Calculations on a Hf₂TiC₂(010) slab [C2/m] (9.2 Å film) with r²SCAN yield a work function of 3.7 eV.
Calculations on a Mg₃AuZn₂(110) slab [P4/mmm] (4.7 Å film) with r²SCAN (remark: doubtful: the cells may differ in a second way, such as a distortion that only some of them made, so their differences needn't come from the stated change) yield a work function of 3.8 eV.
Calculations on a BaAl₂Ge₂(101) slab [I4/mmm] (12.1 Å film) with r²SCAN yield a work function of 4.2 eV.
Calculations on a (10-10) film of Sr2RhGa6 (about 10 Å thick (on the ordered crystal's own axes), with Sn for the outermost Ga) with PBEsol yield a work function of 3.2 eV.
Calculations on the (100) surface of Ta6Ru5Rh [C2/m] (18.7 Å film) with HSE06 yield a work function of 4.6 eV.
With r2SCAN+SOC, we obtain for a TiIn(110) slab [Pmma] (10.2 Å film) a work function of 4.0 eV.
With r2SCAN+SOC, we obtain for the (100) surface of HfNbSn [I4/mmm] (4.0 Å film) a work function of 4.1 eV.
Calculations on a Ru(101̄1) slab (10.2 Å film) with MS-B86bl yield a work function of 4.8 eV. In the lab, Ru (hcp, P63/mmc) shows a work function of 4.71 eV (298 K).
With r2SCAN+SOC, we obtain for a ScAgZn₂(110) slab [Fm3̄m] (9.0 Å film) a work function of 3.9 eV.
With r²SCAN, we obtain for the (100) surface of SrCuCrAs2 [I-4m2] (8.0 Å film) a work function of 4.1 eV.
With r2SCAN+SOC, we obtain for an Ag₄Zn₅Al(110) slab [P4/mmm] (7.9 Å film) a work function of 4.3 eV.
With HSE06, we obtain for a SrCo₂Ga₂(100) slab [P4/nmm] (4.2 Å film) (remark: doubtful) a work function of 2.6 eV.
Calculations on a Ba₃Pd₂Zn₄(001) slab [C2/m] (8.8 Å film) with r2SCAN+SOC yield a work function of 2.7 eV.
With LDA, we obtain for a nanosheet of Co₃NiO₈ [R3̄m] (2 layers) a work function of 7.9 eV.
With r2SCAN+rVV10, we obtain for the (100) surface of Pb3Sn2SeTe4 [Imm2] (6.7 Å film) a work function of 4.2 eV.
With BEEF-vdW, we obtain for a RhPt₃Pd₃(0001) slab [R3̄] (9.0 Å film) a work function of 5.6 eV.
Calculations on a nanosheet of Hf₂TiSe₄Te₂ [C2/m] (2 layers) with rVV10 yield a work function of 5.2 eV.
With HSE06, we obtain for a (010) thin film of ScPdAu₄ (about 9 Å thick (on the ordered crystal's own axes)) a work function of 4.8 eV.
With r²SCAN, we obtain for the (10-11) surface of Ru6Pt [R-3m] (9.3 Å film) a work function of 4.7 eV.
Calculations on an ordered Hf₀.₅Zr₀.₅NbN₂(112̄0) slab [P3m1] (6.1 Å film) with HSEsol yield a work function of 3.9 eV.
With r²SCAN, we obtain for a neutral S-site vacancy (VS) in a sheet of Hf₃SSe₂Te₃ (36-atom cell) (remark: doubtful) a work function of 4.6 eV.
Calculations on a Ti₃MoC₄(112̄0) slab [R3̄m] (6.1 Å film) with PBEsol yield a work function of 3.9 eV.
Calculations on the (100) surface of MnPdNiGa [I-4m2] (9.5 Å film) with LDA yield a work function of 4.7 eV.
Calculations on a BaSi₂(001) slab [P4₃32] (11.7 Å film) with r²SCAN yield a work function of 3.0 eV.